{"compound": "hexagonal BN", "system": "Al(B)–C(B) pair, at the measured lattice, charge 0, spin 1/2, about C1 symmetry, nucleus: B with 3 N at 1.43 to 1.44 Å, 2.47 Å from the atom with the most spin", "method": "DD-PBE0 on HSE06 geometries", "isotropic ¹¹B hyperfine coupling constant [MHz]": 2.42, "¹¹B anisotropic hyperfine constant b (A∥ = a + 2b) [MHz]": 1.84, "¹¹B nuclear quadrupole coupling eQV_zz/h [MHz]": 3.52, "Voronoi spin population of the atom [electrons]": 0.032}